First-principles data

Ba₂NiRuO₆ [R-3m] by r2SCAN+U → net magnetization 0.4 Bohr magnetons per atom
Hf₂CAs [R3m] by DFT (r2SCAN) → Hf 5d partial density of states at the Fermi level per eV per Hf atom 0.64, C 2p partial density of states at the Fermi level per eV per C atom 0.12, As 4s partial density of states at the Fermi level per eV per As atom 0.010, As 4p partial density of states at the Fermi level per eV per As atom 0.37
Ta₄Mo [I4/mmm] by DFT (r2SCAN) → imaginary dielectric function ε2 (interband only) at 3 eV 18, imaginary dielectric function ε2 (interband only) at 5 eV 16
Ba₂Sr₅Sb₃O₂ [I4/mmm] by r2SCAN+rVV10 → μ_0M_s 0.021 T, spin polarization ratio at the Fermi level 64 %
KNaMoBr₆ [P-31c] by hybrid DFT (HSE06) → computed band-gap energy 1.2 eV
LaCoNi [P-6m2] by DFT (r2SCAN) → E_form 0.0 eV atom⁻¹
K2CdSb2 [C2/m] by r2SCAN+rVV10 → Cd 4d partial density of states at the Fermi level per eV per Cd atom 0.002, Sb 5s partial density of states at the Fermi level per eV per Sb atom 0.008, Sb 5p partial density of states at the Fermi level per eV per Sb atom 0.099
C₁₉H₁₆N₄O [Cc] by r2SCAN+rVV10 shifted to the HSE06 gap → refractive index extrapolated to infinite wavelength 1.85, ε_inf 3.41, refractive index at 589 nm 1.93, Δn(λ → ∞) 0.260, refractive-index anisotropy at 589 nm 0.316, Abbe no. 12
Ca₄PdGa₃ [Pmm2] by DFT (r2SCAN) → average net Bader charge per Ca atom 1.34 e, average net Bader charge per Pd atom -1.60 e, average net Bader charge per Ga atom -1.25 e
Ce₃Ru₂In₃ [C2/m] by DFT (r2SCAN) → shortest Ce–Ru distance 2.24 Å, shortest Ru–In distance 2.77 Å, distance between nearest indium atoms 3.24 Å, shortest Ce–In distance 3.28 Å
Sm₂CoPdO₆ [P2₁/c] by r2SCAN+U → net magnetic moment excluding 4f moments 0.00 μB per formula unit
KCrO₂ [P6₃/mmc] by hybrid DFT (HSE06) → computed smallest direct gap 4.97 eV
SrEuTcH₆ [F-43m] by DFT (r2SCAN) → main component Vzz of the EFG tensor at H 0.74 ×10²¹ V/m², asymmetry parameter of the electric field gradient at H 0.18, absolute value of the nuclear quadrupole coupling constant of hydrogen 0.051 MHz, frequency of the uppermost H NQR line 0.041 MHz
NdPaO₄ [R-3m] by r2SCAN shifted to the HSE06 gap (remark: 4f levels left out) → direct-transition absorption onset at α = 1 × 10⁴ cm⁻¹ 5.24 eV, computed excess of the optical onset over the energy gap 0.24 eV, direct-transition absorption onset at α = 10 × 10⁴ cm⁻¹ 5.41 eV, direct contribution to the absorption coefficient at 589 nm 0.00 per μm, photovoltaic efficiency limit of a 0.5 μm film from direct optical transitions 0.0 %
WRh₉Ga₂ [P4/mmm] by DFT (r2SCAN) → plasma frequency 4.32 eV, root-mean-square Fermi velocity 3.26 ×10⁵ m/s, resistivity–mean free path product (ρλ) 9.46 ×10⁻¹⁶ Ω m², minimum unscreened plasma frequency 3.24 eV, ωp,max 4.77 eV, ρ × λ (best axis) 7.85 ×10⁻¹⁶ Ω m²
C6H18Cl4P2Re [P21/c] by r2SCAN+rVV10 → depth of the other spin channel's band edge below the valence band maximum 0.76 eV, fully spin-polarised energy range at the bottom of the conduction band 1.99 eV
SrMg₁₄FeO₁₆ [Pmmm] by r2SCAN+U → modulus of rigidity 113 GPa, E 273 GPa, Poisson ratio (ν) 0.21, volumetric mass density 3.84 g/cc, bulk modulus 155 GPa, A^U 0.09
ThGa2 [P6/mmm] by DFT (r2SCAN) → imaginary dielectric function ε2 (interband only) at 3 eV 20, imaginary dielectric function ε2 (interband only) at 5 eV 8.4
Cs₂Rb₂CdSb₂ [R-3m] by r2SCAN+rVV10 → shortest Cd–Sb distance 2.65 Å, shortest Rb–Sb distance 3.82 Å, shortest Cs–Sb distance 3.83 Å
Sr2Au2In [P4/mbm] by DFT (r2SCAN) → average Bader volume of Sr 19.3 Å^3, average Bader volume of Au 32.7 Å^3, average Bader volume of In 35.0 Å^3
Ba₃Ru₂OsO₉ [R-3m] by DFT (r2SCAN) → computed total gap width in the non-metallic spin channel 0.36 eV
BaSr₂Pt₉ [R-3m] by DFT (r2SCAN) → hyperbolic bandwidth 0.00 eV, mean interband ε″ (800–2500 nm) 41
NiCuZnAl [F-43m] by DFT (r2SCAN) → 450 nm reflectance 48 %, 550 nm reflectance 28 %, 633 nm reflectance 52 %, 650 nm reflectance 57 %
NaHgGaBr4 [C2/m] by r2SCAN+rVV10 → Hg 5d orbital occupancy per atom 10, occupied Hg 5d band centre relative to the VBM -4.29 eV, Ga 4s orbital occupancy per atom 1.0, occupied Ga 4s band centre relative to the VBM -7.83 eV, Ga 4p orbital occupancy per atom 1.6, Br 4p orbital occupancy per atom 5.4